DFT results

compound	symmetry	system	theory	remark	result
intermetallic W4MoAl	P4/mmm	-	OFR2	-	DOS within ~0.2 eV of E_F 1.064 states/eV per atom
intermetallic YScZn6	P4/mmm	-	DFT-PBEsol	-	DOS within ~0.2 eV of E_F 0.312 states/eV per atom
hafnium tantalum nitride (Hf3TaN4)	P-6m2	-	DFT-HSE06	-	calculated band gap 0.00 eV
Nb4MoWC2N4	Cm	-	DFT-HSE06	-	formation energy from the elements -0.74 eV/atom
lithium lanthanum telluride (LiLaTe2)	R-3m	-	r2SCAN+D4	without LO-TO splitting	ω_max(Γ) 200 cm^-1
intermetallic Ca2IrNi	R3m	lattice fixed to that of Sr2IrNi	optB88-vdW	-	DOS within ~0.2 eV of E_F 0.848 states/eV per atom; average Fermi velocity 2.572 10⁵ m/s
lanthanum tin oxide (La3SnO)	Pm-3m	-	DFT-PBEsol	-	DOS within ~0.4 eV of E_F 0.902 states/eV per atom
potassium rubidium silver oxide (KRbAg2O4)	Amm2	-	DFT-r2SCAN	-	relative permittivity ε_r (electronic contribution, averaged over directions) 3.860; long-wavelength refractive index n_∞ averaged over polarisation directions 1.965
Ag2Ga2S3Te	C2	-0.75% isotropic strain within the (010) plane	PET-OMat-S (machine-learned potential)	without LO-TO splitting	ω_max(Γ) 320 cm^-1
Zr2Pt2Se7Te	P3m1	-	r2SCAN+rVV10	-	DOS within ~0.4 eV of E_F 0.177 states/eV per atom
K3CuC4N4	R3c	-	DFT-HSE06	-	calculated band gap 5.63 eV
InAl3P2As2	P-4m2	uniaxially strained by -1% along [110]	PET-OMAD-S (machine-learned potential)	-	cell volume per atom 22.7 A^3/atom